DFT results

At the r2SCAN meta-GGA level, manganese germanium nitride in R3̄m (remark: not the ground state) shows a cell volume per atom of 10.7 A^3/atom.
According to SevenNet-0 (machine-learned potential), GaPdU in P6̄2m has a cell volume per atom of 19.5 A^3/atom.